[r2SCAN+rVV10] hydroxylated m-HfO2(-111) with 2.3 terminal and 2.3 bridging OH groups per nm², gain peak (mostly the O-C stretch of C bonded to Mo and O; the higher in wavenumber of 2 such) in the infrared difference spectrum (after less before, reacting groups only, field normal to the surface, 20 cm-1 line width) of the step Mo(CO)6 → Mo(CO)5* + CO, A_cell = 1.3 nm² (remark: such values missed their lab check in r2SCAN+rVV10; the product may have lower forms): harmonic vibrational frequency = 1928 cm^-1
[HSE06] BN in F-43m, #216, Cl_i, in the energetically most favorable arrangement on its migration route (remark: not checked against measurements): minimum eigenvalue of the elastic dipole tensor P(q = +1), electron chemical potential at the VBM (positive for a defect that expands the host) = 38.1 eV, intermediate principal component of the defect elastic dipole in charge state +1, Fermi energy at the valence-band maximum, positive for a defect that expands the host = 39.6 eV, largest principal elastic dipole component, q = +1, Fermi level referenced to and set at the VBM (positive sign for lattice dilation) = 72.6 eV
[dielectric-dependent range-separated hybrid r2SCAN] adjacent top–bottom S vacancy pair in free-standing monolayer 1T-SnS2 (remark: such values missed their lab check): (0/-) defect level above the top of the valence band = 3.23 eV, (0/-) defect level below the bottom of the conduction band = 0.36 eV, ε(0/-1) − E_vac = -4.80 eV
[r2SCAN molecular dynamics] (0001) surface of graphite, one impact of a neutral 42 eV Ar atom, incident perpendicular to a 0 K slab, targeted 0.1 Å from the middle of the widest opening between the top atoms, undeflected path passing 1.32 Å from one top C atom and 1.36 Å from another, depths positive below and negative above the uppermost host atom (remark: one trajectory, not a mean): depth coordinate of the projectile at time 57.5 fs = -0.93 Å, depth coordinate of the projectile at time 73.4 fs = -1.52 Å, depth coordinate of the projectile at time 88.4 fs = -2.22 Å, depth coordinate of the projectile at time 101.1 fs = -2.86 Å